{"compound": "RbTi4N5", "space_group": "R-3m", "method": "r2SCAN, for its lowest face", "work function [eV]": 2.53}
{"compound": "Sc6Ta3C8Br", "space_group": "P-3m1", "method": "r2SCAN, for its lowest face", "work function [eV]": 4.31}